1. AlGa2 (Fd-3m): PBEsol density of states N(E) averaged over approximately E_F ± 0.2 eV 0.398 states/eV per atom, second-order elastic constant C11 56.77 GPa, second-order elastic constant C12 59.21 GPa, second-order elastic constant C44 -13.15 GPa
2. ordered SrS0.5Te0.5 (R-3m): DD-r²SCANH calculated lowest direct bandgap 3.664 eV
3. Mg2Hf3Cu intermetallic (P4/mmm): PBEsol enthalpy of formation 0.1 eV/atom
4. ordered In0.5Al0.5BN2 (I-4): PBEsol enthalpy of formation -0.7 eV/atom
5. lanthanum yttrium oxide (LaYO3) (P3m1), biaxial ε_∥ = -2.25%, (0001) plane: r²SCAN lowest zone-centre optic mode frequency (negative when imaginary) 119.5 cm-1, isotropic average of the lattice thermal conductivity tensor at 300 K 5.460 W/(m·K), basal-plane (⊥ c) lattice thermal conductivity at T = 300 K 5.505 W/(m·K), c-axis component of the lattice thermal conductivity tensor at 300 K 5.371 W/(m·K), average lattice thermal conductivity of the isotopically pure crystal at 300 K 5.462 W/(m·K)
6. Ta2TiN3 (tantalum titanium nitride) (P63/mmc): PET-MAD-S 1.6 (machine-learned potential) bulk elastic modulus 281 GPa
7. ScAuS2 (R-3m): HSE06 lattice constant a 3.821 angstrom, lattice parameter c 21.84 angstrom, mass density 5.523 g/cc, ⟨d_NN⟩ 2.365 angstrom, d_min(Au–any atom) 2.291 angstrom
8. GeBi2SeTe3 (R3m): r²SCAN+rVV10 lowest zone-centre optic mode frequency (negative when imaginary) 31.99 cm-1
9. orthorhombic zirconium molybdate, biaxial ε_∥ = -0.8%, (001) plane: r²SCAN ε_s 12
10. YAgSSe (P21): HSE06 calculated electronic band gap 1.9 eV
11. BaMgIn2 intermetallic (Fm-3m): TPSS calculated electronic band gap 0.0 eV
12. ordered Ta0.5Nb0.5N (P31m): PBEsol (remark: doubtful) density of states N(E) averaged over approximately E_F ± 0.4 eV 0.123 states/eV per atom
13. Pd3Ga (Pm-3m): PBEsol lowest zone-centre optic mode frequency (negative when imaginary) 118.6 cm-1
14. Cu2CdSnSSe3 (Cm), +1% uniaxial strain parallel to [010]: HSE06 calculated lowest direct bandgap 0.797 eV, strain energy per atom 0.510 meV atom⁻¹, uniaxial stress (+ tensile, − compressive) 0.693 GPa
15. PbSiGe2 (C2/m), +1% uniaxial strain parallel to [010]: PET-OMat-S (machine-learned potential) lowest zone-centre optic mode frequency (negative when imaginary) 28.20 cm-1
16. YSH (P63/mmc), biaxial ε_∥ = +2%, (11-20) plane: r²SCAN strain energy per atom 7.724 meV atom⁻¹, mean biaxial stress (tension positive) 3.919 GPa